First-principles data

crystal; case; theory; remark; lowest-energy removal cost among the sites examined, any ligands taken off the surface [eV]
β-Si3N4(0001) with 6.0 OH and 6.0 NH per nm², after adsorbing 5.3 HCl per nm²; removal of one surface atom as SiCl4(g), 1.50 nm² cell; RPBE//r2SCAN+rVV10; "not checked against measurements; a rebuilt layer, which a real surface needn't reach; an upper bound; the starting surface has a lower form"; 2.88
initially unpassivated, dimerized germanium (100) in the buckled p(2×2) structure, after adsorbing 6.3 nitrogen atoms per nm²; removal of one surface atom as Ge(g), simulation cell with a 1.28 nm² cross-section parallel to the surface; RPBE//r2SCAN+rVV10; "not checked against measurements; a rebuilt layer, which a real surface needn't reach; an upper bound"; 3.67
O-covered Ir(111) at a coverage of 7.9 O atoms/nm², starting from the clean surface; removal of one surface atom as IrO3(g), simulation cell with a 0.76 nm² cross-section parallel to the surface; RPBE//r2SCAN+rVV10; "not checked against measurements; an upper bound"; 3.47
amorphous Si2N2O whose surface holds 1.7 NH2, 3.4 OH and 3.4 NH per nm², following adsorption of 3.4 HF per nm²; removal of one surface atom as NH3(g), simulation cell with a 1.18 nm² cross-section parallel to the surface; HSE06//r2SCAN+rVV10; "not checked against measurements; a rebuilt layer, which a real surface needn't reach; an upper bound; one patch of a glass that a learned potential made; the starting surface has a lower form"; 0.50
Br-covered Ru(10-10) at a coverage of 13.1 Br atoms/nm², starting from the clean surface; removal of one surface atom as RuBr3(g), simulation cell with a 0.92 nm² cross-section parallel to the surface; rev-vdW-DF2//r2SCAN+rVV10; "not checked against measurements; a rebuilt layer, which a real surface needn't reach; an upper bound; its electronic state is in doubt; r2SCAN+rVV10's magnetism here may be an artefact"; 3.04
HfN(100) slab, initially bare, with F surface coverage of 7.4 atoms per square nanometre; removal of one surface atom as HfF(g), simulation cell with a 0.81 nm² cross-section parallel to the surface; rev-vdW-DF2//r2SCAN+rVV10; "not checked against measurements; an upper bound; r2SCAN+rVV10's magnetism here may be an artefact"; 7.06
GaAs(110) slab, initially bare, with O surface coverage of 13.3 atoms per square nanometre; removal of one surface atom as Ga(g), simulation cell with a 1.35 nm² cross-section parallel to the surface; rev-vdW-DF2//r2SCAN+rVV10; "not checked against measurements; a rebuilt layer, which a real surface needn't reach; an upper bound"; 5.29
initially bare Si(100), with buckled dimers (p(2×2)), after adsorbing 6.8 HBr per nm²; removal of one surface atom as SiBr3(g), 1.18 nm² cell; HSE06//r2SCAN+rVV10; "not checked against measurements; a rebuilt layer, which a real surface needn't reach; an upper bound"; 2.46